Computed values

With DFT-PBEsol, we obtain for Co incorporated on the Ir sublattice ($\mathrm{Co_{Ir}}$) in IrMnHf$_2$ [No. 123] (sublattice concentration 1/8) an electronic DOS in a window of about ±0.4 eV centered on the Fermi energy of 0.512 states/eV per atom, a spin polarisation near the Fermi level of 2.48 %, a net magnetic moment of the simulation cell (spin only) of 0.509 μ_B and a highest spin magnetic moment among all atomic sites of 0.630 μ_B.

With optB88-vdW, we obtain for Sn incorporated on the Sb sublattice ($\mathrm{Sn_{Sb}}$) (site 1 of 3) in Zn$_3$AgBa$_2$Sb$_4$ [No. 21] (sublattice concentration 1/12) (remark: doubtful: it includes the strain energy of another functional's geometry) an energy of substitution of 0.19 eV.